Calculated properties

We ran r2SCAN on Cs4PbF6 [R-3c] and found that its F 2p orbital occupancy per atom is 5.8 and its mean energy of the filled fluorine 2p states measured from the valence band edge is -2.13 eV. We ran r2SCAN+rVV10 on orthorhombic BaAuF [Cmcm, orthorhombic] and found that its Ba 5p orbital occupancy per atom is 6.0, its occupied Ba 5p band center relative to the Fermi level is -13.34 eV, its Au 5d orbital occupancy per atom is 9.9, its occupied Au 5d band center relative to the Fermi level is -3.88 eV, its F 2p orbital occupancy per atom is 5.7 and its occupied F 2p band center relative to the Fermi level is -5.86 eV. We ran r2SCAN on orthorhombic Mg2RuIn [Imm2, orthorhombic] and found that its Ru 4d orbital occupancy per atom is 7.9, its occupied Ru 4d band center relative to the Fermi level is -1.73 eV, its In 5s orbital occupancy per atom is 1.4, its occupied In 5s band center relative to the Fermi level is -6.31 eV, its In 5p orbital occupancy per atom is 3.0 and its occupied In 5p band center relative to the Fermi level is -3.00 eV. When tetragonal YMg2Ga [P4/mmm, tetragonal] is calculated with r2SCAN, the Y 4d orbital occupancy per atom is 2.6, the occupied Y 4d band center relative to the Fermi level is -1.44 eV, the Ga 4s orbital occupancy per atom is 1.4, the occupied Ga 4s band center relative to the Fermi level is -5.91 eV, the Ga 4p orbital occupancy per atom is 2.9 and the occupied Ga 4p band center relative to the Fermi level is -1.77 eV. When tetragonal MgNiRh4Al2 [P4/mmm, tetragonal] is calculated with r2SCAN, the Ni 3d orbital occupancy per atom is 8.6, the occupied Ni 3d band center relative to the Fermi level is -2.52 eV, the Rh 4d orbital occupancy per atom is 8.5, the occupied Rh 4d band center relative to the Fermi level is -2.69 eV, the Al 3p orbital occupancy per atom is 2.2 and the occupied Al 3p band center relative to the Fermi level is -3.71 eV. We ran r2SCAN+U on Cu2Ti3V(PO4)6 [P1] and found that its Cu 3d orbital occupancy per atom is 9.6, its occupied Cu 3d band center relative to the Fermi level is -1.43 eV, its Ti 3d orbital occupancy per atom is 1.9, its occupied Ti 3d band center relative to the Fermi level is -5.95 eV, its V 3d orbital occupancy per atom is 3.0 and its occupied V 3d band center relative to the Fermi level is -2.87 eV. We ran r2SCAN on tetragonal Ba2PdAu3Al4 [P-4m2, tetragonal] and found that its Ba 5p orbital occupancy per atom is 5.9, its occupied Ba 5p band center relative to the Fermi level is -13.37 eV, its Pd 4d orbital occupancy per atom is 9.4, its occupied Pd 4d band center relative to the Fermi level is -3.29 eV, its Au 5d orbital occupancy per atom is 9.6 and its occupied Au 5d band center relative to the Fermi level is -5.20 eV. When tetragonal Ti6CuGa [P4/mmm, tetragonal] is calculated with r2SCAN, the Ga 4p orbital occupancy per atom is 2.8 and the occupied Ga 4p band center relative to the Fermi level is -2.49 eV. When monoclinic Ba4SbBr3 [P2/c, monoclinic] is calculated with r2SCAN+rVV10, the Ba 5p orbital occupancy per atom is 5.9, the occupied Ba 5p band center relative to the Fermi level is -15.02 eV, the Sb 5s orbital occupancy per atom is 1.8, the occupied Sb 5s band center relative to the Fermi level is -8.98 eV, the Sb 5p orbital occupancy per atom is 5.0 and the occupied Sb 5p band center relative to the Fermi level is -2.21 eV. We ran r2SCAN on La7Ru2Ge2 [Imm2] and found that its La 5d orbital occupancy per atom is 2.1, its occupied La 5d band center relative to the Fermi level is -1.82 eV, its La 4f orbital occupancy per atom is 0.2, its occupied La 4f band center relative to the Fermi level is -1.53 eV, its Ru 4d orbital occupancy per atom is 7.4 and its occupied Ru 4d band center relative to the Fermi level is -2.04 eV. When tetragonal Ca2Cu3AgGe4 [P-4m2, tetragonal] is calculated with r2SCAN, the Ge 4p orbital occupancy per atom is 3.4 and the occupied Ge 4p band center relative to the Fermi level is -2.93 eV. When orthorhombic YCuGa2 [Cmmm, orthorhombic] is calculated with r2SCAN, the Ga 4p orbital occupancy per atom is 2.5 and the occupied Ga 4p band center relative to the Fermi level is -2.87 eV. When monoclinic Ba2Cu2P2Te2O13 [C2/c, monoclinic] is calculated with r2SCAN+U, the Te 5s orbital occupancy per atom is 1.4, the mean energy of the filled tellurium 5s states measured from the valence band edge is -8.20 eV, the Te 5p orbital occupancy per atom is 1.9, the mean energy of the filled tellurium 5p states measured from the valence band edge is -4.36 eV, the O 2p orbital occupancy per atom is 5.1 and the mean energy of the filled oxygen 2p states measured from the valence band edge is -2.78 eV. When trigonal LiAc3Mn2O9 [P-3m1, trigonal] is calculated with r2SCAN+U, the Mn 3d orbital occupancy per atom is 4.8, the mean energy of the filled manganese 3d states measured from the valence band edge is -3.57 eV, the Ac 6d orbital occupancy per atom is 1.0, the mean energy of the filled actinium 6d states measured from the valence band edge is -2.46 eV, the Ac 5f orbital occupancy per atom is 0.4 and the mean energy of the filled actinium 5f states measured from the valence band edge is -2.06 eV. We ran r2SCAN on orthorhombic Ca2NiSn3 [Fmmm, orthorhombic] and found that its Ni 3d orbital occupancy per atom is 9.0, its occupied Ni 3d band center relative to the Fermi level is -1.42 eV, its Sn 5s orbital occupancy per atom is 1.5, its occupied Sn 5s band center relative to the Fermi level is -7.62 eV, its Sn 5p orbital occupancy per atom is 3.3 and its occupied Sn 5p band center relative to the Fermi level is -2.50 eV. When skutterudite LaCo4Sb12 is calculated with r2SCAN, the Sb 5s orbital occupancy per atom is 1.7, the occupied Sb 5s band center relative to the Fermi level is -9.78 eV, the Sb 5p orbital occupancy per atom is 3.3 and the occupied Sb 5p band center relative to the Fermi level is -3.66 eV. We ran r2SCAN+U on trigonal Rb3Zn2NiF9 [P-3m1, trigonal] and found that its F 2p orbital occupancy per atom is 5.8 and its mean energy of the filled fluorine 2p states measured from the valence band edge is -2.54 eV. When triclinic Sr2CrNpO6 [P-1, triclinic] is calculated with r2SCAN+U, the Cr 3d orbital occupancy per atom is 4.1, the mean energy of the filled chromium 3d states measured from the valence band edge is -2.51 eV, the Np 6d orbital occupancy per atom is 1.7, the mean energy of the filled neptunium 6d states measured from the valence band edge is -4.24 eV, the Np 5f orbital occupancy per atom is 3.7 and the mean energy of the filled neptunium 5f states measured from the valence band edge is -1.86 eV. We ran r2SCAN+rVV10 on TaHSeS [R3m] and found that its Ta 5d orbital occupancy per atom is 3.8, its H 1s orbital occupancy per atom is 1.0, its mean energy of the filled hydrogen 1s states measured from the valence band edge is -6.30 eV, its Se 4p orbital occupancy per atom is 4.3, its mean energy of the filled selenium 4p states measured from the valence band edge is -2.53 eV and its S 3p orbital occupancy per atom is 4.4. When W2N3 [P31] is calculated with r2SCAN, the W 5d orbital occupancy per atom is 3.8, the occupied W 5d band center relative to the Fermi level is -5.08 eV, the N 2p orbital occupancy per atom is 4.0 and the occupied N 2p band center relative to the Fermi level is -5.25 eV. We ran r2SCAN on monoclinic PtTlH4 [C2/c, monoclinic] and found that its H 1s orbital occupancy per atom is 1.1 and its occupied H 1s band center relative to the Fermi level is -5.55 eV. When rhombohedral Ni3TiSb2(PO4)6 [R3, rhombohedral] is calculated with r2SCAN+U, the Sb 5p orbital occupancy per atom is 1.2, the mean energy of the filled antimony 5p states measured from the valence band edge is -6.10 eV, the P 3p orbital occupancy per atom is 1.1, the mean energy of the filled phosphorus 3p states measured from the valence band edge is -5.53 eV, the O 2p orbital occupancy per atom is 5.0 and the mean energy of the filled oxygen 2p states measured from the valence band edge is -3.48 eV. When C7H9CuNO7P2 [P-1] is calculated with r2SCAN+rVV10, the C 2p orbital occupancy per atom is 2.8, the mean energy of the filled carbon 2p states measured from the valence band edge is -5.12 eV, the P 3p orbital occupancy per atom is 1.3, the mean energy of the filled phosphorus 3p states measured from the valence band edge is -5.69 eV, the O 2p orbital occupancy per atom is 5.0 and the mean energy of the filled oxygen 2p states measured from the valence band edge is -3.51 eV. We ran r2SCAN+rVV10 on monoclinic LiAgCl4 [C2/c, monoclinic] and found that its Ag 4d orbital occupancy per atom is 9.3, its mean energy of the filled silver 4d states measured from the valence band edge is -3.93 eV, its Cl 3p orbital occupancy per atom is 5.4 and its mean energy of the filled chlorine 3p states measured from the valence band edge is -1.60 eV. When triclinic Ag13Sb2 [P-1, triclinic] is calculated with r2SCAN, the Ag 4d orbital occupancy per atom is 9.9, the occupied Ag 4d band center relative to the Fermi level is -4.90 eV, the Sb 5s orbital occupancy per atom is 1.8, the occupied Sb 5s band center relative to the Fermi level is -9.58 eV, the Sb 5p orbital occupancy per atom is 3.9 and the occupied Sb 5p band center relative to the Fermi level is -3.63 eV. We ran r2SCAN on orthorhombic TaNb4C5 [Immm, orthorhombic] and found that its Ta 5d orbital occupancy per atom is 3.6, its Nb 4d orbital occupancy per atom is 3.9, its C 2p orbital occupancy per atom is 3.3 and its occupied C 2p band center relative to the Fermi level is -4.63 eV. When triclinic Ba8Bi6O21 [P-1, triclinic] is calculated with r2SCAN, the O 2p orbital occupancy per atom is 5.1 and the occupied O 2p band center relative to the Fermi level is -2.62 eV. When tetragonal Au2PdSn [I-4m2, tetragonal] is calculated with r2SCAN, the Au 5d orbital occupancy per atom is 9.7, the occupied Au 5d band center relative to the Fermi level is -4.75 eV, the Pd 4d orbital occupancy per atom is 9.4, the occupied Pd 4d band center relative to the Fermi level is -2.67 eV, the Sn 5s orbital occupancy per atom is 1.6 and the occupied Sn 5s band center relative to the Fermi level is -7.60 eV. When triclinic Cu2GeTe3 [P1, triclinic] is calculated with r2SCAN+rVV10, the Cu 3d orbital occupancy per atom is 9.8, the occupied Cu 3d band center relative to the Fermi level is -2.76 eV, the Ge 4s orbital occupancy per atom is 1.5, the occupied Ge 4s band center relative to the Fermi level is -9.64 eV, the Ge 4p orbital occupancy per atom is 2.4 and the Te 5s orbital occupancy per atom is 1.8. We ran r2SCAN on ScPd7Ge2 [I4/mmm] and found that its Sc 3d orbital occupancy per atom is 1.7, its occupied Sc 3d band center relative to the Fermi level is -2.73 eV, its Pd 4d orbital occupancy per atom is 9.3, its occupied Pd 4d band center relative to the Fermi level is -3.28 eV, its Ge 4s orbital occupancy per atom is 1.4 and its occupied Ge 4s band center relative to the Fermi level is -9.48 eV. When triclinic Li3Ag3P2S8 [P1, triclinic] is calculated with r2SCAN, the Ag 4d orbital occupancy per atom is 9.8, the mean energy of the filled silver 4d states measured from the valence band edge is -2.85 eV, the P 3p orbital occupancy per atom is 2.8, the S 3p orbital occupancy per atom is 4.8 and the mean energy of the filled sulfur 3p states measured from the valence band edge is -2.77 eV. When Ti5NiZn4 [P4/mmm] is calculated with r2SCAN, the Ti 3d orbital occupancy per atom is 3.1, the occupied Ti 3d band center relative to the Fermi level is -1.56 eV, the Ni 3d orbital occupancy per atom is 8.8, the occupied Ni 3d band center relative to the Fermi level is -2.51 eV, the Zn 3d orbital occupancy per atom is 9.9 and the occupied Zn 3d band center relative to the Fermi level is -7.25 eV.